Q: What does r²SCAN+rVV10 give for a Cl atom (bonded to Mo, and to Rh of the surface; one of 2 alike) of intact adsorbed MoOCl4 on bare (111)-oriented rhodium surface (surface concentration Γ = 1.01 nm⁻²) (remark: at best metastable, as a reacted form is lower)?
A: The bonded Cl–Mo distance is 2.46 Å, the distance from adsorbate Cl to the bonded surface Rh atom is 2.35 Å and the z − z(top heavy atom of the adsorbate-free surface) is 2.4 Å.

Q: What does r²SCAN+rVV10 give for a Cl atom (bonded to Mo) of intact adsorbed MoO2Cl2 on bare (100)-oriented copper surface (surface concentration Γ = 0.99 nm⁻²) (remark: at best metastable, as a reacted form is lower)?
A: The bonded Cl–Mo distance is 2.27 Å and the z − z(top heavy atom of the adsorbate-free surface) is 4.2 Å.